Formula & Symmetry & Case & Theory & Remark & Result \\
\hline
a-GaZnO (Ga:Zn = 1:1) & - & Ga atom (bonded to 4 O; 3.66 Å from the defect) at an O vacancy holding one H (charge -1; as H on metal; the missing O was bonded to 2 Ga and 1 Zn; nearest metals Zn at 1.7 Å, Ga at 1.9 Å, Zn at 2.5 Å, Zn at 3.0 Å and Ga at 3.1 Å) & r2SCAN meta-GGA & not checked against measurements; a learned potential made the glass; metals trap two of the electrons; includes a lasting rearrangement of the glass; without the cell's charged background, about 0.2 eV higher per unit of positive charge; with the core hole its sign may differ & initial-state Ga 1s binding-energy shift (relative to its element's mean in the defect-free film) -0.02 eV; initial-state Ga 1s binding-energy shift (relative to the same atom without the defect) -0.44 eV \\
beta-Si3N4 & - & oxygen-for-nitrogen substitution neighboring a nitrogen monovacancy (O_{N}–V_{N}), on the N site with 3 Si neighbours at a mean 1.73 Å and the N site with 3 Si neighbours at a mean 1.74 Å, net spin 0 μB at charge -2 and 1 μB at charge -3 & r2SCAN meta-GGA & such values missed their lab check & emission width at 0 K (hole capture at charge -3) 0.55 eV \\
bare TiN(100) slab & - & one impact of a neutral 25 eV H atom, incident along the normal, aimed at a point 0.1 Å from the highest Ti atom, on a line that passes 0.10 Å from Ti 0.2 Å below the top and 0.10 Å from N 2.2 Å below the top, slab at 0 K, depths below the host's highest atom, negative above it & r2SCAN molecular dynamics & the pseudopotentials make the closest collision's repulsion too high; one trajectory, not a mean; leaves out the loss to the electrons, which may be larger & depth of the projectile (at 0.1 fs) -2.66 Å; depth of the projectile (at 1 fs) -2.03 Å; depth of the projectile (at 1.9 fs) -1.40 Å; depth of the projectile (at 2.8 fs) -0.78 Å; depth of the projectile (at 3.5 fs) -0.53 Å; depth of the projectile (at 4.5 fs) -0.92 Å \\
reaction Rh(EtCp)(CO)2* → Rh(cyclo[C(CHCH3)CHCHCHCH])(CO)2* + H* on Rh(111) precovered with 5.7 NH per nm² & - & 1.57 nm² cell & RPBE//rev-vdW-DF2 & - & activation barrier from the adsorbed reactant 1.18 eV; energy of the transition state relative to the gas-phase reactant 1.03 eV; energy of the transition state less that on the clean surface, both relative to the gas 1.55 eV \\
a-InGaO (In:Ga = 2:1) & - & O atom (bonded to 3 In and 1 Ga; 3.79 Å from the defect) (the lower in coupling of 2 such) at interstitial H (charge +1; as a hydroxyl; nearest metals In at 2.5 Å, In at 2.6 Å, In at 2.8 Å, Ga at 2.8 Å and In at 3.1 Å) & r2SCAN meta-GGA & such values missed their lab check; a learned potential made the glass; the sign means little, as η is near 1 & quadrupole coupling C_Q of ¹⁷O -1.80 MHz; field-gradient asymmetry η 0.90 \\
bare (010) face of beta-Ga2O3 & - & C atom (in C4H10Al; bonded to 3 H and C; 2.2 Å above the adsorbate-free surface's top heavy atom) of reacted AlEt3 (split into C4H10Al (on Ga and O) and C2H5 (on Ga)), coverage 0.73 per nm² & r2SCAN ΔSCF on r2SCAN+rVV10 geometries & its lab check passed, but had no case like this; the surface is metastable, as it has a lower form; other products may be lower & core-level C 1s binding energy (from the vacuum level of the adsorbate-free surface, calibrated to one measured line) 290.75 eV \\
4H-SiC & P63mc & vanadium-for-silicon substitution neighboring a fluorine interstitial, 4H polytype, charge -2, spin 1, on the hexagonal site of Si, about Cs symmetry, nucleus: Si with 4 C at 1.82 to 1.90 Å, 3.11 Å from the atom with the most spin, mean of 2 alike & DD-PBE0 on HSE06 geometries & - & net spin on the atom (in its Voronoi cell) 0.006 electrons \\
amorphous mixed oxide of indium, gallium and zinc in the atomic proportions 1:4:1 & - & Ga atom (bonded to 4 O; 3.74 Å from the defect) at an O vacancy (charge 0; the missing O was bonded to 2 Ga and 1 Zn; nearest metals Ga at 1.5 Å, Ga at 1.6 Å, Zn at 2.2 Å, Zn at 3.6 Å and Zn at 3.6 Å) & r2SCAN meta-GGA & not checked against measurements; a learned potential made the glass; with the core hole its sign may differ & initial-state Ga 1s binding-energy shift (relative to its element's mean in the defect-free film) 0.41 eV; initial-state Ga 1s binding-energy shift (relative to the same atom without the defect) 0.09 eV \\
a-InZnO (In:Zn = 2:1) & - & In atom (bonded to 6 O; 2.81 Å from the defect) at an O vacancy holding two H (charge +2; as one H on metal and a hydroxyl; the missing O was bonded to 1 In and 2 Zn; nearest metals Zn at 1.7 Å, In at 2.1 Å, Zn at 2.5 Å, In at 3.4 Å and In at 3.5 Å) & LAK on r2SCAN geometries & such values missed their lab check, which had only other elements; a learned potential made the glass & quadrupole coupling C_Q of ¹¹⁵In 166 MHz \\
a-GaZnO (Ga:Zn = 1:5) & - & Zn atom (bonded to 3 O; to 5 O without the defect; 3.62 Å from the defect) at an O vacancy (charge +2; the missing O was bonded to 2 Ga and 1 Zn; nearest metals Zn at 2.3 Å, Ga at 2.9 Å, Ga at 2.9 Å, Zn at 3.0 Å and Zn at 3.2 Å) & r2SCAN meta-GGA & not checked against measurements; a learned potential made the glass; includes a lasting rearrangement of the glass; without the cell's charged background, about 0.2 eV higher per unit of positive charge; with the core hole its sign may differ & initial-state Zn 1s binding-energy shift (relative to its element's mean in the defect-free film) 0.97 eV; initial-state Zn 1s binding-energy shift (relative to the same atom without the defect) 0.68 eV \\
the aqueous cleavage of the Si-Si bond of Si(SiH3)(OH)2-SiH3 (a cluster model of silicon) by OH⁻ & - & 1 further explicit water, etchant at 1 mol/L, associative path & ωB97M-V/SMD//B3LYP-D4 & this method missed its lab check; with so few waters the separated reactants lie too high, so the etchant seems too reactive & Gibbs energy of the reactant complex relative to the separated reactants (25 °C) -28.7 kJ/mol; Gibbs energy of the first transition state relative to the separated reactants (Si-O forms and 2 H transfers, 25 °C) 13.7 kJ/mol; Gibbs energy of the first intermediate relative to the separated reactants (adduct, 25 °C) -23.1 kJ/mol; Gibbs energy of the second transition state relative to the separated reactants (Si-Si breaks, 25 °C) -16.4 kJ/mol; Gibbs energy of the second intermediate relative to the separated reactants (with the bond broken and a new group on the center, 25 °C) -51.6 kJ/mol; Gibbs energy of the third transition state relative to the separated reactants (H transfer, 25 °C) -40.1 kJ/mol \\
RuSi & Pm-3m & Ar bound to the Si vacancy, Ar next to 8 Ru and 6 Si & r2SCAN meta-GGA & - & shortest Ar-Ru distance 2.68 Å; shortest Ar-Si distance 2.95 Å; distance of Ar from the nearest ideal Si site (a vacated one) 0.00 Å \\
prereaction complex for the ligand exchange BBr2CH3(g) + Al(CH3)3(g) → BBr(CH3)2(g) + Al(CH3)2Br(g) & - & singlet & PW6B95-D3(BJ)//ωB97X-D3(BJ) & not checked against measurements & enthalpy at 298 K relative to the separated reactants -35.9 kJ/mol \\
zinc-blende GaAs & F-43m & interstitial Fe, charge +2, spin 2, about C3v symmetry, nucleus: As with 4 Ga at 2.51 to 2.52 Å and 1 Fe at 2.61 Å, 2.61 Å from the atom with the most spin & HSE06 hybrid DFT & the isotropic part lacks core polarization; in a test radical the isotropic part was over 25% off the all-electron value & principal ⁷⁵As hyperfine value (smallest in size) 0.61 MHz; principal ⁷⁵As hyperfine value (middle in size) 9.32 MHz; principal ⁷⁵As hyperfine value (largest in size) 9.32 MHz \\
gaseous PMe2(NCO) & - & name: (isocyanato)dimethylphosphine & G0W0@ωB97X-D3(BJ)//ωB97X-D3(BJ) & not checked against measurements & binding energy of occupied level 11 (counted from the highest, with levels of like energy grouped) 20.3 eV; binding energy of occupied level 12 (counted from the highest, with levels of like energy grouped) 22.9 eV; binding energy of occupied level 13 (counted from the highest, with levels of like energy grouped) 24.4 eV; binding energy of occupied level 14 (counted from the highest, with levels of like energy grouped) 29.1 eV; binding energy of occupied level 15 (counted from the highest, with levels of like energy grouped) 33.8 eV \\
individual Rh adatom at the Ag(111) B-step with triangular microfacets & - & - & transition-state theory on r2SCAN+rVV10 & this method missed its lab check on barriers; the adatom is metastable, as it's lower once it enters or rearranges the surface; only a scale, as the barrier is under 3 kT & rate per path of hopping on the terrace (25 °C) 5.8e+11 s⁻¹; rate per path of hopping on the terrace (100 °C) 7.5e+11 s⁻¹; rate per path of hopping on the terrace (250 °C) 1e+12 s⁻¹; rate per path of hopping on the terrace (400 °C) 1.2e+12 s⁻¹ \\
transition state of the gas-phase ligand exchange MoHCp(CO)3 + AlCl3 → MoHCl(CO)3 + AlCpCl2 & - & singlet path, step 1 of 2 & ωB97X-D3(BJ) & - & magnitude of the imaginary frequency 109 cm-1; total Hirshfeld charge on the first reactant's atoms 0.26 e \\
C6H6* to CHCHCHCHCHCH* step on Pt(111) & - & - & harmonic transition-state theory on optB88-vdW//rev-vdW-DF2 & the same calculation in rev-vdW-DF2 missed its lab check on barriers & log10 of the forward rate constant in s⁻¹ (200 °C) -6.1; log10 of the forward rate constant in s⁻¹ (300 °C) -2.6; log10 of the forward rate constant in s⁻¹ (400 °C) -0.2; log10 of the backward rate constant in s⁻¹ (300 °C) 6.1; log10 of the reaction probability per collision from the gas (300 °C) -4.8 \\
the reaction Ru(C6H6)* → Ru* + C6H6* on Al-terminated RuAl(100) precovered with 9.3 Al per nm² & - & 1.07 nm² cell & optB88-vdW//rev-vdW-DF2 & the same calculation in rev-vdW-DF2 missed its lab check on clean surfaces' barriers; only an estimate, as no saddle converged & activation barrier from the adsorbed reactant 0.88 eV; reverse activation barrier from the separately adsorbed products 0.27 eV \\
orthorhombic Pca2_1 Hf0.5Zr0.5O2 with Al and Ti on 6.25% and 3.12% of the cation sites and compensating V_O on 1.56% of the O sites & - & stress-free, one quasi-random Zr15Hf14Al2TiO63 cell, single domain, axis 1 the long one and 3 along the polarization as counted from fluorite & DFT-LDA & not checked against measurements & piezoelectric constant d33,f of a clamped film (along c) -3.50 pm/V \\
polar o-ZrO2 co-doped on the cation sublattice with Mg (3.12%) and W (3.12%) & - & stress-free, one quasi-random Zr30MgWO64 cell, uniform polarization reversal with the polar and spacer layers swapping roles & r2SCAN meta-GGA & not checked against measurements & energy of the reversed state relative to the start, with the dopants left in place -1.6 meV per formula unit; spontaneous polarization (half the charge switched along c) 49.9 μC/cm² \\
Ta & Im-3m & phosphorus interstitial (P_{i}), under 1 bar of P2, if no compound forms & r2SCAN+rVV10 on rescaled r2SCAN geometries & not checked against measurements; beyond the dilute limit, so only a formal value & log10 of the solubility in P atoms per host atom (100 °C) 8.2; log10 of the solubility in P atoms per host atom (400 °C) 2.5; log10 of the solubility in P atoms per host atom (800 °C) -0.1 \\
cubic Y2O3 & - & iron-for-yttrium substitution (Fe_{Y}), on the 8a site with 6 O neighbours at a mean 2.28 Å & r2SCAN with HSE06 band edges & such peaks were too low in GaN; this method missed its lab check on levels & emission peak if radiative (hole capture at charge -1) 2.45 eV \\
α-Al2O3 & - & carbon-for-oxygen substitution neighboring a hydrogen interstitial (C_{O}–H_{i}), net spin 0 μB at charge +3 and 1 μB at charge +2, in a metastable form at charge +2 & r2SCAN meta-GGA & it has rearranged away from the named sites; one charge is never the lowest (negative U); one vibration describes it poorly; other motions may carry the capture; the carrier moves to other atoms on the way, and a lower barrier may exist; such barriers missed their lab check, and real ones can be far lower & Marcus capture barrier (electron capture at charge +3) 0.30 eV \\
H-transfer step from adsorbed CHCHCCHO to the Ir(100) surface, CHCHCCHO* → CHCHCCO* + H* & - & - & r2SCAN+rVV10//rev-vdW-DF2 & the same calculation in rev-vdW-DF2 missed its lab check & activation barrier from the adsorbed reactant 0.89 eV \\
a-InGaO (In:Ga = 1:1) & - & Ga atom (bonded to 4 O; 3.93 Å from the defect) at an O vacancy holding one H (charge +1; as H on metal; the missing O was bonded to 1 In and 2 Ga; nearest metals Ga at 1.6 Å, In at 2.2 Å, Ga at 2.8 Å, In at 3.4 Å and Ga at 3.6 Å) & LAK on r2SCAN geometries & such values missed their lab check; a learned potential made the glass; includes a lasting rearrangement of the glass & quadrupole coupling C_Q of ⁷¹Ga 25.2 MHz \\
[Sr(H2O)9]²⁺ + C4H4O6²⁻ = [Sr(C4H4O6)(H2O)6] + 3 H2O (aqueous) & - & ligand, in any protonation state: L-tartrate & r2SCAN-D4/SMD//B3LYP-D4 with 12 explicit outer waters & the same calculation in ωB97M-V/SMD missed its lab check; the method's mean absolute error on like measurements is 2.9 log units & log10 of the binding constant at 25 °C 2.2 \\
Ti-for-Mo substitution at the coincidence interface of Si-terminated 3C-SiC(111) on tetragonal MoSi2(110) & - & substituting for Mo 1.2 Å from the interface plane, one solute atom per 0.71 nm², matched at 4:9 surface cells, rotated by 0.1°, SiC strained by -2% and -2.3% & r2SCAN meta-GGA & not checked against measurements; an idealized interface, with no sites tried inside the SiC & segregation energy from a substitutional site in bulk MoSi2 (negative if bound) -0.33 eV \\
gas-phase dissociative electron attachment e⁻ + AlMe2(iPr-amd) → AlMe2⁻ + iPr-amd & - & iPr-amd: N,N'-diisopropylacetamidinato & PBE0-D3(BJ)//ωB97X-D3(BJ) & not checked against measurements & thermochemical threshold energy at 0 K 4.30 eV \\
AlN:Mg,Hf (8.33 and 8.33 cat%, respectively), layered hexagonal structure with the layers fixed flat & - & clamped to the wurtzite phase's (0001) plane at +1% biaxial strain, one quasi-random Al40Mg4Hf4N48 cell & r2SCAN+rVV10 & not checked against measurements & energy relative to the wurtzite film 254.6 meV per formula unit \\
Ru & P63/mmc & pair of substitutional copper (replacing ruthenium) and interstitial carbon atoms, 96-site supercell & r2SCAN meta-GGA & not checked against measurements & binding energy (of the most stable configuration found, positive if they attract) 0.205 eV \\
NiSi & Pnma & Pt_Ni–N_Ni pair (with N off-center), MnP type structure, 96-site supercell, 3.56 Å apart, on lattice sites 3.85 Å apart, sharing 1 host neighbour, N beside 3 Si and 1 Ni & r2SCAN meta-GGA & - & change in the relaxation volume on pairing 0.0 Å³; largest displacement of a host atom 0.48 Å; Bader charge of Pt -1.59 e; shortest Pt-Si distance 2.37 Å; displacement of Pt off the lattice site 0.10 Å; Bader charge of N -2.20 e \\